Computed values

B11 AgTi (P4/nmm, no. 129), (100) surface plane, 8.7 Å thick layer by GGA-PBE → electronic density of states near the Fermi level (within about 0.2 eV) 0.907 states/eV per atom
Janus PtSSe (P3m1), sheet, 4 layers by PBE+D3(BJ) (remark: doubtful) → electronic density of states near the Fermi level (within about 0.2 eV) 0.164 states/eV per atom
L12 NiFe₃ (Pm-3m, no. 221), (111) surface plane, 10.0 Å thick layer by GGA-PBE → electronic density of states near the Fermi level (within about 0.2 eV) 1.246 states/eV per atom, spin polarization around the Fermi energy -16.71 %, largest local spin magnetic moment μ_spin 2.618 Bohr magnetons
FeSe (P4/nmm), sheet, 1 layer by rev-vdW-DF2 (remark: doubtful) → electronic density of states near the Fermi level (within about 0.2 eV) 0.719 states/eV per atom
B2 GaCo, (110) surface plane, 10.2 Å thick layer by GGA-PBE → electronic density of states near the Fermi level (within about 0.2 eV) 0.670 states/eV per atom
copper (Cu), (001) slab, film thickness ~7 Å by GGA-PBEsol → electronic density of states near the Fermi level (within about 0.2 eV) 0.361 states/eV per atom
thorium monoantimonide (ThSb) (Fm-3m, no. 225), (001) surface plane, 18.9 Å thick layer by r²SCAN → electronic density of states near the Fermi level (within about 0.2 eV) 0.751 states/eV per atom
TaZr₄C₅ (I4/mmm, no. 139), (110) surface plane, 6.9 Å thick layer by GGA-PBEsol → electronic density of states near the Fermi level (within about 0.2 eV) 0.161 states/eV per atom
WSiC2 (P3m1), (11-20) surface, 7.7 Å film by GGA-PBE → electronic density of states near the Fermi level (within about 0.2 eV) 0.357 states/eV per atom
MoTaN₂, (10-10) slab, thickness of about 8 Å, with substitution of the outermost N by C by GGA-PBE → electronic density of states near the Fermi level (within about 0.2 eV) 0.437 states/eV per atom
FeB-type NiY, (001) surface plane, 11.0 Å thick layer by GGA-PBEsol → electronic density of states near the Fermi level (within about 0.2 eV) 0.668 states/eV per atom
CdAgLi₂, (110) slab, thickness of about 9 Å, with substitution of the outermost Ag by Hg by vdW-DF-C09 → electronic density of states near the Fermi level (within about 0.2 eV) 0.421 states/eV per atom
CsFe2SiAs (I4mm), (100) surface, 3.7 Å film by GGA-PBEsol → electronic density of states near the Fermi level (within about 0.2 eV) 1.052 states/eV per atom, spin polarization around the Fermi energy -19.98 %, largest local spin magnetic moment μ_spin 2.200 Bohr magnetons
NiFeTe₂ (P-3m1, no. 164) by r²SCAN → electronic density of states near the Fermi level (within about 0.2 eV) 0.841 states/eV per atom, avg. Fermi velocity vF 3.218 10⁵ m/s
NiPtGeSi (P4mm, no. 99), (110) surface plane, 4.7 Å thick layer by GGA-PBEsol → electronic density of states near the Fermi level (within about 0.2 eV) 0.257 states/eV per atom
palladium diselenide (PdSe₂) (Pa-3, no. 205), (001) surface plane, 6.3 Å thick layer by DFT-LDA → electronic density of states near the Fermi level (within about 0.2 eV) 0.265 states/eV per atom